Formula; Symmetry; System; Theory; Electronic density of states near the Fermi level (within about 0.4 eV) [states/eV per atom]
monoclinic Ni5PtGeSi5; Pm, #6; neutral antisite Pt on the Ni sublattice (PtNi) (next to 1 Ge and 5 Si), 24-atom cell; r2SCAN; 0.252
orthorhombic PtTaTe5; Cmcm, #63; neutral interstitial H (H_i), 42-atom cell; SOGGA; 0.274
tetragonal IrRuO4; I4_1md, #109; -; LDA; 0.495
monoclinic Al7Ag5; Pm, #6; neutral interstitial C (C_i), 24-atom cell; vdW-DF3-opt2; 0.302